compound  case  theory  remark  result
NH(ads) → H(ads) + N(ads) on Ru(0001) at 9.8 nm⁻² NH precoverage  simulation cell of 1.02 nm² in the surface plane  optB88-vdW//rev-vdW-DF2  not checked against measurements  reaction energy with each species adsorbed separately 0.41 eV
bare molybdenum(110)  reaction MoCl5 → MoCl5* (between the inhibitors) at a full inhibitor layer of 1-octanethiol (bound by OctSH → C8H17S* + ½ H2; 5.9 per nm²), less one molecule per cell,, lateral cell area: 1.54 nm²  rev-vdW-DF2//r2SCAN+rVV10  not checked against measurements; its electronic state is in doubt; the inhibitors move aside, over an unknown barrier; the reference layer relaxed to a lower form  adsorbed-product state energy with respect to the isolated reactants -4.05 eV